Mn2Fe2CoPd2Ni (#69) / WC (remark: doubtful: it includes the strain energy of another functional's geometry) / mixing energy relative to Fe4CoPd2Ni and Mn4CoPd2Ni in the I4/mmm structure 52.47 meV/atom
BaMg6Ag4 (#187) / HSE / D(E) averaged from about 0.4 eV below to about 0.4 eV above E_F 0.441 states/eV per atom